Computed values

| Compound | Space group | Case | Functional | Electron affinity [eV] |
|---|---|---|---|---|
| LaOH | F-43m | (110) surface, 7.9 Å film | DFT-PBEsol | 1.17 |
| Ge1 Sb1 Se1 | #12 | 2D slab, 2 layers thick | DFT (LDA) | 4.56 |